Simulation summary

Calculations on hexagonal ZrOsP (P-62m, #189) with DFT (r2SCAN) yield a free-carrier plasma energy without interband screening of 3.08 eV, a minimum unscreened plasma energy over polarizations of 2.16 eV, a ħω of the lowest plasmon of 21.41 eV, a solar-weighted absorptance of an optically thick sample of 48 %, a light transmittance τv of a 10 nm layer of 21 % and a width of the hyperbolic region of 0.00 eV.
With DFT (r2SCAN), we obtain for tetragonal La2ScMgO (P4/mmm, #123) an ε′(633 nm) of -4.5 and an imaginary dielectric function ε2(633 nm) of 23.